The (111) face of NbC (Fm-3m, no. 225) (C atom 2.32 Å beneath the outermost atom on one side of a stepped slab, thickness 15.5 Å, in-plane cell 6.34 Å × 6.34 Å, cell angle 60°) was studied in r2SCAN (remark: r2SCAN probably overstates the clean faces' magnetism; may depend on the slab's thickness), where its net Bader charge equals -1.91 e and its shortest C-Nb interatomic distance equals 2.25 Å. Within r2SCAN, the (111) surface of AlP (F-43m) (19.0 Å slab, with a stepped cut in a cell of 7.74 × 7.74 Å at 60°, on one of the slab's two faces, for the outermost Al atom) (remark: may depend on the slab's thickness) is found to have a net Bader charge of 1.92 e and a shortest Al-P interatomic distance of 2.307 Å.